Task: estimate the vdW-DF2 result for GaNiO6Si2 (space group R3) (ordered, space group R3, 23% unlike pairs) (remark: doubtful: it includes the strain energy of another functional's geometry).
Answer: ΔE relative to the R3 ordered structure (100% unlike pairs) -80.25 meV atom⁻¹